crystal & space group & system & method & remark & result \\
\hline
t-HfO$_{2}$ & - & Hf-site Fe & r2SCAN & this charge state isn't settled & shortest Fe–O bond length, q = +2 1.68 Å; Fe displacement from the ideal lattice site, charge state +2 0.02 Å; shortest Fe–O bond length, q = -3 2.19 Å; Fe displacement from the ideal lattice site, charge state -3 0.22 Å; shortest Fe–O bond length, q = -4 1.91 Å; Fe displacement from the ideal lattice site, charge state -4 1.36 Å \\
underdense amorphous InGaZnO$_{4}$ of density 5.24 g/cm³ & - & Zn atom (bonded to 4 O; 2.52 Å from the defect) at interstitial H (charge +1; as a hydroxyl; nearest metals Zn at 2.5 Å, Zn at 2.5 Å, In at 2.8 Å, In at 2.8 Å and Ga at 2.9 Å) & r2SCAN & not checked against measurements; a learned potential made the glass; includes a lasting rearrangement of the glass; without the cell's charged background, about 0.2 eV higher per unit of positive charge; with the core hole its sign may differ & initial-state Zn 1s core-level shift (CLS) from the mean Zn binding energy in the defect-free film -0.07 eV; Zn 1s binding energy shift without final-state effects, relative to the same atom in the absence of the defect -0.21 eV \\
decomposition of chemisorbed or physisorbed Si$_{2}$H$_{6}$ to surface-bound SiH$_{3}$SiH$_{2}$ and H on Co/Si-terminated CoSi(100) & - & - & RPBE//rev-vdW-DF2 & not checked against measurements & Δ$_{r}$E for separately adsorbed species -0.41 eV \\
MoN & Pnma & Ni on Mo's site, rich limits set by the pure elements or spontaneous vacancies, ignoring other compounds & RPBE on r2SCAN geometries & not checked against measurements; the perfect host can distort, which makes this less sure & defect formation energy of dissolved Ni, Mo-rich chemical potentials, bulk Ni reference 1.71 eV; defect formation energy of dissolved Ni, N-rich chemical potentials, bulk Ni reference 1.27 eV \\
the gas-phase dissociation AsHBr⁻ → AsBr⁻ + H & - & - & ωB97M-V//ωB97X-D3(BJ) & not checked against measurements & E$_{diss}$ at 0 K 2.96 eV \\
reactant complex of the gas-phase oxidative addition Rh(acac) + NH3 → RhH(acac)(NH2) & - & triplet; acac: acetylacetonate & ωB97M-V//ωB97X-D3(BJ) & not checked against measurements; a ground state's spin is unsure & H$_{rel}$ (298 K, separated reactants as zero) -105.9 kJ/mol \\
magnesium-doped ZrO$_{2}$ in the polar Pca2_1 phase, Mg on 3.12% of cation sites with compensating V_O on 1.56% of O sites & - & (001) epitaxial film, biaxial strain of +3%, alloy modelled by one Zr$_{31}$MgO$_{63}$ SQS, spatially uniform switching by oxygen transit through the metal planes, via Pbcm & PBEsol & the same calculation in r2SCAN+rVV10 missed its lab check; real films switch at far lower fields & intrinsic switching field from the maximum slope of the energy path, forward 13.9 MV/cm; E$_{c}$ (intrinsic, max. path slope, backward) 13.9 MV/cm \\
organosilicate glass (SiCOH) with two methyl groups to three Si (modelled as Si27C18O45H54) & - & one CH4 molecule, at one cell's bottleneck, centred 1.4 Å from the nearest atom of the undisturbed glass, closest contact H to H 2.01 Å, at the transition state & r2SCAN+rVV10 & the glass is a bond-switching model; what the saddle joins is unconfirmed; the barrier is only a lower bound for its path; one of the path's saddles is unconfirmed, so the barrier may be too low; a lower path may be missing & 7th highest harmonic frequency of the guest (host atoms fixed) 1330 cm-1; 8th highest harmonic frequency of the guest (host atoms fixed) 1330 cm-1; 9th highest harmonic frequency of the guest (host atoms fixed) 1310 cm-1; 10th highest harmonic frequency of the guest (host atoms fixed) 390 cm-1; 11th highest harmonic frequency of the guest (host atoms fixed) 300 cm-1; 12th highest harmonic frequency of the guest (host atoms fixed) 230 cm-1 \\
Mo(110) clean surface & - & reaction ZnEt* → Zn* + Et* (further dissociation; following ZnEt2 → ZnEt* + Et*; the grafted Zn is bonded to three Mo of the surface), 1.12 nm² slab cell & RPBE//r2SCAN+rVV10 & not checked against measurements & activation energy barrier (E$_{a}$) 0.67 eV; barrier for the reverse reaction 0.59 eV \\
ZrO$_{2}$:Ca (3.12 cat%) in the monoclinic P21/c phase with compensating V_O on 1.56% of sites & - & film constrained in plane to the (111) net of the polar phase, biaxially strained by +3%, own lowest-energy orientation, alloy modeled by one Zr$_{31}$CaO$_{63}$ SQS & PBEsol & not checked against measurements & relative energy (polar Pca2_1 film = 0) -46.9 meV per formula unit \\
CH$_{3}$CHCH$_{3}$ adsorbed on Si-terminated t-WSi$_{2}$(112) & - & - & r2SCAN+rVV10//rev-vdW-DF2 & the same calculation in rev-vdW-DF2 missed its lab check & E$_{f}$ (vs. CH$_{4}$(g), H$_{2}$(g)) 0.82 eV \\
YAgSn & P6$_{3}$mc, No. 186 & geometry optimized at the r²SCAN level & LAK + Boltzmann transport with a constant mean free path & the same calculation in r2SCAN missed its lab check; the mean Hall coefficient's sign depends on the scattering that is assumed; so anisotropic that a polycrystal's value can lie far from the mean & ordinary low-field Hall coefficient R$_{H}$ for B ∥ a at 295 K (negative for electrons) -33.8 ×10⁻¹⁰ m³/C; low-field ordinary Hall coefficient R$_{H}$ at 295 K for B ∥ c 7.87 ×10⁻¹⁰ m³/C; ordinary R$_{H}$ at 295 K (low-field limit, directional average, negative if electron-like) -19.9 ×10⁻¹⁰ m³/C \\
EtNH2 adsorbed on Ir(111), with a quarter layer of O in fcc hollows (2×2) & - & 0.98 intact molecules per nm² & rev-vdW-DF2 & not checked against measurements & energy of adsorption, negative when adsorption is favorable -1.77 eV \\
Ru(0001), with a quarter layer of O in hcp hollows (2×2) & - & Cl atom (bonded to Si) of intact adsorbed SiMe2Cl2, coverage 0.99 per nm² & r2SCAN ΔSCF on r2SCAN+rVV10 geometries & its lab check passed, but had no case like this; at best metastable, as a reacted form is lower; the hole is probably overscreened in this small cell; a charge-transfer final state, so the main line may lie higher & Fermi-referenced Cl 2p3/2 XPS binding energy calibrated to a single measured peak 200.19 eV \\
OH-terminated α-cristobalite SiO$_{2}$(101) (single silanols, 4.9 OH/nm²) & - & reaction O-H* + Ru(EtCp)2 → O-Ru(EtCp)* + EtCpH (Ru(EtCp)2 = bis(ethylcyclopentadienyl)ruthenium) at a full inhibitor layer of (dimethylamino)trimethylsilane (bound by SiMe3(NMe2) + H* → SiC3H9* + C2H7N; 2.5 per nm²), less one molecule per cell,, surface cell area 1.63 nm², p = 10 Pa & transition-state theory on HSE06-D3(BJ)//r2SCAN+rVV10 & not checked against measurements; from a constrained structure, not a true saddle; the separated products may be too high; with estimated vibrations & log10 of the net turnover frequency in s⁻¹ at 150 °C, neglecting competing reactions -25.8; log10 of the net turnover frequency in s⁻¹ at 250 °C, neglecting competing reactions -21.5; log10 of the net turnover frequency in s⁻¹ at 350 °C, neglecting competing reactions -18.5 \\
reaction Ti(Cp)* + H* → Ti* + CpH* on N/Ti-terminated TiN(100) & - & - & optB88-vdW//rev-vdW-DF2 & this method puts whole depositions too far uphill & Δ$_{r}$E for separately adsorbed species 1.97 eV \\
In2O3 (Ia-3) with Y on 6.25% of the In sites (1.9×10²¹ cm⁻³) & - & periodic array of neutral dopants, site beside 6 O, at the undoped r2SCAN lattice, site symmetry 2, no spin-orbit coupling & TASK on r2SCAN geometries & not checked against measurements; another form is close in energy, and other methods may prefer it & doping-induced valence band edge shift (aligned at the host cores) -0.036 eV; fraction of spectral weight preserved at the valence band edge 95 %; atom-projected weight of Y at the valence band edge E$_{V}$ 0.3 %; CBM energy of the doped crystal relative to the pristine CBM, after alignment at the host cores 0.209 eV; spectral weight retained by the conduction band edge 93 %; Y contribution to the conduction band minimum 1.3 % \\
Ge & Fd-3m, No. 227 & fully relaxed (001)[100] shear deformation & r2SCAN & - & volume strain ε$_{V}$ under 21% applied shear strain 0.6 %; volume strain ε$_{V}$ under 23.6% applied shear strain 0.4 %; volume strain ε$_{V}$ under 24.5% applied shear strain 0.2 %; volume strain ε$_{V}$ under 26.2% applied shear strain -0.1 %; volume strain ε$_{V}$ under 28% applied shear strain -0.5 % \\
δ′-NbN & - & geometry optimized at the r²SCAN level & LAK & - & ρ₀λ product along a (constant mean free path approximation) 31.5 ×10⁻¹⁶ Ω m²; resistivity–mean free path product for transport along c, constant-λ approximation 22.4 ×10⁻¹⁶ Ω m²; resistivity scaling figure of merit ρλ (constant-λ approximation, from orientation-averaged σ) 27.7 ×10⁻¹⁶ Ω m² \\
reaction Co(iPr-amd)* → Co(CH3CH(CH2)NC(CH3)NCH(CH3)CH3)* + H* on Co(0001) & - & iPr-amd: N,N'-diisopropylacetamidinate & harmonic transition-state theory on r2SCAN+rVV10//rev-vdW-DF2 & the same calculation in rev-vdW-DF2 missed its lab check on barriers; its magnetic state may differ from rev-vdW-DF2's & log10 of the forward rate coefficient in s⁻¹ at 200 °C 3.6; log10 of the forward rate coefficient in s⁻¹ at 300 °C 5.3; log10 of the forward rate coefficient in s⁻¹ at 400 °C 6.5; log10 of the reverse rate constant in s⁻¹ at 300 °C, per site at unit coverages 3.0 \\
GaSb-I & - & P interstitial defect & DD-RSH-CAM & an unsure finite-size correction; not converged with the cell's size; a lower state may be missing; a charge may not be stable; this method missed its lab check on levels & zero-phonon line (ZPL) for electron capture at q = 0 0.56 eV; E$_{rel}$ (e⁻ capture at q = 0) 0.19 eV; average phonon energy for electron capture in charge state 0 22 meV; lower limit of the Huang-Rhys parameter for electron capture at q = 0 8.9; classical ΔE$_{b}$ for nonradiative electron capture at charge 0 0.17 eV; PL band maximum ħω_max for radiative capture of a CBM electron in charge state 0 0.36 eV \\
amorphous In-Ga-Zn oxide (In:Ga:Zn = 1:2:1) & - & O atom (bonded to 2 In and 1 Ga; 3.81 Å from the defect) (the higher in coupling of 2 such) at an O vacancy holding two H (charge 0; as two H on metals; the missing O was bonded to 3 In; nearest metals In at 2.1 Å, In at 2.1 Å, In at 2.1 Å, Ga at 3.2 Å and Zn at 3.7 Å) & LAK on r2SCAN geometries & such values missed their lab check; a learned potential made the glass & ¹⁷O C_Q 4.62 MHz \\
reaction cyclo[CH(SiH)CHCHCHCH]* → cyclo[CH(Si)CHCHCHCH]* + H* on Si-terminated TiSi(210) (axes b < c < a) & - & - & harmonic transition-state theory on optB88-vdW//rev-vdW-DF2 & the same calculation in rev-vdW-DF2 missed its lab check on barriers & log10 of the forward rate coefficient in s⁻¹ at 200 °C 6.4; log10 of the forward rate coefficient in s⁻¹ at 300 °C 7.6; log10 of the forward rate coefficient in s⁻¹ at 400 °C 8.5; log10 of the reverse rate constant in s⁻¹ at 300 °C, per site at unit coverages 10.2 \\
clean W(110) surface & - & Mo(C6H6)2 adsorbed on a full inhibitor layer of acetylacetone (enol) (bound by Hacac → C5H7O2* + ½ H2; 2.7 per nm²), lateral cell area: 1.48 nm² & transition-state theory on r2SCAN+rVV10 & not checked against measurements; a structure isn't fully relaxed; with estimated vibrations & Arrhenius activation energy E$_{a}$,des for desorption of the intact molecule, T = 250 °C 0.55 eV; log10 of the prefactor of molecular desorption in s⁻¹ at 250 °C 16.4; decadic logarithm of the molecular desorption rate constant in s⁻¹ at 150 °C 9.9; decadic logarithm of the molecular desorption rate constant in s⁻¹ at 250 °C 11.2; decadic logarithm of the molecular desorption rate constant in s⁻¹ at 350 °C 12.0 \\
(0001) slab in vacuum with 2 cation layers cleaved from bulk wurtzite GaN (space group P6_3mc) & - & 2×2 cell, with 1 × (N³⁻ added on the positive face and N³⁻ taken off on the negative face) per 35 Å² cell, faces named by its polarization as cut & LDA on r2SCAN+rVV10 geometries & not checked against measurements; the film left that phase as it relaxed, and what it became depends on the search; the phase may yet survive in DFT; rough, as the bare film leaves this phase & per-pair energy of adding charges to the surfaces of the bare film (negative means energetically favourable) 4.692 eV \\
gaseous BH2(CF3) & - & name: (trifluoromethyl)borane & r2SCAN-D4//ωB97X-D3(BJ) & - & adiabatic ionisation potential (AIP) 11.27 eV \\
O in place of one Ti atom in the top plane of the Si/Ti-terminated C54-TiSi2(131) surface & - & axes a < b < c, O relaxes off the site & BEEF-vdW on rescaled rev-vdW-DF2 geometries & the same calculation in rev-vdW-DF2 missed its lab check on pure metals; metastable, as the impurity lies lower away from the site & substitution energy of O for Ti (O referenced to gas-phase H$_{2}$O minus H$_{2}$, Ti to solid Ti) 0.70 eV; seg. energy (ref. like site at depth 4.6 Å, negative favors this site) -2.92 eV \\
(110)-oriented NiSi$_{2}$ surface & - & fluorite structure, unreconstructed, terrace ending in a whole Si-Ni-Si layer, vicinal to (111), second lowest-energy edge termination in PBEsol at midway chemical potentials, whose least coordinated atom is Ni with 4 neighbours, with 1 fewer Si atom per period than the crystal and its terraces would have & r2SCAN+rVV10 on rescaled PBEsol geometries & not checked against measurements & work function Φ 4.74 eV \\
bare monoclinic ZrO2(-111) & - & surface O atom (bonded to 3 Zr, and to C of the adsorbate; 0.4 Å below the adsorbate-free surface's top heavy atom) beside reacted hexafluorobutadiene (split into C4F4 (on O and Zr) and 2 × F (on Zr)), coverage 0.75 per nm² & PBEsol ΔSCF on r2SCAN+rVV10 geometries & its lab check passed, but had no case like this; other products may be lower & O 1s BE (vs. E$_{vac}$ of the adsorbate-free surface, one-point calibration to experiment) 537.51 eV; O 1s CLS relative to the substrate component 2.17 eV \\
zircon-type ZrSiO$_{4}$ & - & O-site N, most stable configuration of each charge state & r2SCAN & the supercell may bias an open shell's anisotropy; not checked against measurements & minimum principal component of the elastic dipole tensor for q = 0 (positive = expansive) 1.3 eV; second-largest principal component of the elastic dipole tensor for charge state 0 (positive if the defect expands the lattice) 3.4 eV; largest eigenvalue of the defect force-dipole tensor at charge 0 (positive when the defect expands the lattice) 6.6 eV \\
single V atom on freestanding pristine monolayer GaSe & - & - & rev-vdW-DF2 on r2SCAN+rVV10 geometries & not checked against measurements; a trap on the path costs more to leave; the highest hop lies on one face, not in the crossing & E$_{b}$ for penetration through the sheet, from the landing site 0.07 eV \\
otherwise hydrogen-terminated Si(110) surface & - & reaction SiH2Cl2(g) → SiH2Cl* + Cl* (dissociative adsorption) at two top atoms that surface each other across a trough (bare Si and bare Si), 1.25 nm² slab cell & transition-state theory on rev-vdW-DF2//r2SCAN+rVV10 & r2SCAN+rVV10 missed its lab check on barriers; a lower path may exist & decadic logarithm of the rate per available site in 1/s, from the gas phase over the barrier, at 1 Torr and 400 °C 2.0; decadic logarithm of the rate per available site in 1/s, from the gas phase over the barrier, at 1 Torr and 600 °C 2.0; decadic logarithm of the rate per available site in 1/s, from the gas phase over the barrier, at 1 Torr and 800 °C 2.0; decadic logarithm of the rate per available site in 1/s, from the gas phase over the barrier, at 1 Torr and 1000 °C 2.0; log10(k/s⁻¹) from the adsorbed state at 400 °C 10.5; log10(k/s⁻¹) from the adsorbed state at 600 °C 10.7 \\